DFT results

According to HSE06 hybrid DFT, K3AlSe3 in P21/c has a computed Eg of 3.41 eV. At the r²SCAN+rVV10 level, the (01-12) face of As1 Hg1 Sb1 in P3m1 shows a specific surface energy of 0.43 J/m². According to r2SCAN meta-GGA, ordered Zr0.25Ti0.75 in P63/mmc has an atomic volume of 18.9 Å^3/atom. According to r2SCAN meta-GGA, B1 Hf3 Te3 in P21/m has a volumetric mass density of 9.38 g/cc, a decomposition energy (negative if stable) of 25 meV/atom, a cohesive energy per atom of 5.48 eV per atom and a density of states at the Fermi energy of 0.28 per eV per atom. At the r2SCAN meta-GGA level, the (0001) face of Gd1 Li1 Te2 in R-3m (remark: may be polar) shows a specific surface energy of 0.67 J/m². According to r2SCAN meta-GGA, the (100) face of behierite (TaBO4) (on: cation) has a cation-site NH3 adsorption energy of -1.43 eV. At the r²SCAN+U level, La7 Mo7 O30 in R-3 (remark: the magnetic order is undecided) shows a net spin moment of 0.07 μB per atom. At the r²SCAN+rVV10 level, CsGdHgTe3 in Cmcm shows a CBM effective mass of 0.36 mₑ. According to r2SCAN meta-GGA, the (211) face of Al1 Ni2 Ta1 in Fm-3m (ISPIN = 1) has a specific surface energy of 2.51 J/m². At the r²SCANh level, Be1 O48 Ti16 Zn15 in R3 shows a computed Eg of 4.16 eV. According to r2SCAN meta-GGA, the (110) face of foordite (SnNb2O6) has a specific surface energy of 0.69 J/m². According to r2SCAN meta-GGA, C1 Lu2 Tl1 in P63/mmc has a K0 of 82 GPa. At the r2SCAN meta-GGA level, the (01-18) surface of Y2Zn2Te in R-3m shows a specific surface energy of 0.93 J/m². According to r2SCAN meta-GGA, a neutral N monovacancy in Ga2 N4 Si1 Zn1 in I-42m has a vacancy-induced change in total magnetic moment of 1 Bohr magnetons. When NiTe (P63/mmc) is measured, the bulk modulus is 103 GPa. According to r2SCAN meta-GGA, hexagonal NiTe has a K0 of 53 GPa. At the DFT (PBEsol) level, the (061) face of Ge2 Y1 in Cmmm shows a specific surface energy of 0.87 J/m². According to r2SCAN meta-GGA, F6 Pd1 Sn1 in R-3 has a net spin moment of 0.00 μB per atom. Experiment gives Al2O3 (phase not stated) a bulk modulus of 252 GPa (300 K). At the r2SCAN meta-GGA level, θ-Al2O3 in C2/m shows a K0 of 205 GPa. According to r²SCAN+rVV10, against HSE06's band edges, Co on Si's site in Cd2SnSiAs4 in I-4 has a donor level below the CBM of 0.67 eV, an energy of the defect's acceptor level (E_VBM = 0) of 0.49 eV, a distance of the deepest charge transition level from the closer band edge of 0.42 eV, a defect PL peak position of 0.42 eV and a classical barrier for nonradiative carrier capture of 0.58 eV. At the G0W0 with spin-orbit coupling level, ordered InAs0.25P0.75 in I-42m shows a computed Eg of 1.12 eV. According to r²SCAN+rVV10, the (01-1) face of Ge1 Te3 in P1 has a specific surface energy of 0.31 J/m². According to r2SCAN meta-GGA, As2 Co1 Zr6 in P-62m has an adsorption energy E_ads of F at the r2SCAN level of -3.105 eV. According to r2SCAN meta-GGA, Ca1 Pd1 Sn1 in Pnma has a net spin moment of 0.00 μB per atom. Measurements on In2 P4 Sr3 (Pnnm) find a density of 4.28 g/cm³ (orthorhombic, X-ray density). According to HSE06 hybrid DFT, In2 P4 Sr3 in Pnnm has a computed Eg (direct) of 1.34 eV, a bandgap calculated with spin–orbit coupling (SOC) of 1.33 eV, a volumetric mass density of 4.21 g/cc and a decomposition energy (negative if stable) of -15 meV/atom.